Calculated properties

As_Si at the CoSi(001)/Si(001) interface (1.35×10¹⁴ per cm²) was studied in HSE06 hybrid DFT (remark: a nearly equal site gives another shift; an idealized interface; the same calculation in r2SCAN failed its lab check), where its Schottky barrier height for electrons, φBn equals 0.47 eV and its φB,p equals 0.68 eV.
BaGe on GaP(001) was studied in r2SCAN with HSE06 band edges (remark: this method failed its lab check), where its electron injection barrier equals 1.03 eV and its hole injection barrier equals 1.20 eV.